| compound | symmetry | system | theory | remark | result |
|---|---|---|---|---|---|
| NiAgSnSb | Pmn2$_{1}$ | - | LDA | - | computed band gap E$_{g}$ 0.0 eV |
| Ga$_{5}$AlP$_{6}$ | Cm | +2% biaxial strain in the (001) plane | PBEsol | - | harmonic mean of the directional hole effective masses 0.226 m0; energy relative to the unstrained structure 9.051 meV atom⁻¹; average in-plane stress (σ$_{xx}$ + σ$_{yy}$)/2 (tensile > 0) 3.617 GPa |
| MoTaN$_{2}$ | Pnnm | - | PET-MAD-S 1.6 (machine-learned potential) | - | V/N 10 Å³ per atom |
| MnPS3 | C2/m | +3% biaxial strain in the (001) plane, other dimensions held | rev-vdW-DF2 | - | magnetic moment per atom 0.0 μB/atom |
| AuAg$_{2}$AsS$_{4}$ | P$\bar{4}$2m | - | PBEsol | doubtful | mean density of states in a window of roughly ±0.2 eV centred on E$_{F}$ 0.266 states/eV per atom |
| Pt3PdGeSi3 | Pm | - | r2SCAN | - | V/N 15 Å³ per atom |
| La2Co2AlAs | P4mm | - | LAK | - | mean density of states in a window of roughly ±0.2 eV centred on E$_{F}$ 0.667 states/eV per atom; degree of spin polarisation around E$_{F}$ -44.18 %; largest atomic spin magnetic moment 1.262 μB |
| Heusler MnNi$_{2}$Sn | - | -2% uniaxial strain along [110] | PBEsol | - | density 9.150 g/cm3; average nearest-neighbor distance 2.572 Å; min. Mn–1NN distance 2.570 Å; distance from Mn to its farthest first-shell neighbor 2.590 Å; mean ε$_{trans}$ 0.880 % |
| orthorhombic RuB$_{2}$ | - | - | SCAN | - | mean density of states in a window of roughly ±0.2 eV centred on E$_{F}$ 0.196 states/eV per atom |
| YbCrMnBi$_{2}$ | P3m1 | +1% biaxial strain in the (0001) plane | PET-OMat-S (machine-learned potential) | doubtful: it relaxed to a cell whose proportions differ from the given one's by over 8% | energy relative to the unstrained structure 0.774 meV atom⁻¹; average in-plane stress (σ$_{xx}$ + σ$_{yy}$)/2 (tensile > 0) 0.477 GPa |
| Rb$_{12}$IClBr$_{10}$ | C2/m | at 4.5 GPa | r2SCAN | - | computed smallest direct gap 5.187 eV |
| Sb$_{2}$PI | P3m1 | at 1.5 GPa | r2SCAN+D3(BJ) | - | mean density of states in a window of roughly ±0.4 eV centred on E$_{F}$ 0.392 states/eV per atom |